Calculated properties

Zn7Ga2 in P-31m, (2-1-11) surface by r2SCAN (remark: on (2−1−11), next to Zn) → dissociation barrier of adsorbed H2O (r2SCAN) 1.19 eV, r²SCAN barrier height Eb for dissociative chemisorption of gaseous H2O 0.98 eV, DFT-r2SCAN energy of side-by-side H2O dissociation products 0.21 eV, r2SCAN TS energy for H2O dissociation relative to the gas-phase molecule and clean surface 0.98 eV
Sc5Se6S2(01-12) surface in R-3m by r2SCAN (remark: on the Sc3Se4 side of (01−12), O next to Sc, H to Se) → dissociation barrier of adsorbed H2O (r2SCAN) 0.87 eV, DFT-r2SCAN energy of side-by-side H2O dissociation products -0.42 eV, r2SCAN TS energy for H2O dissociation relative to the gas-phase molecule and clean surface -0.1 eV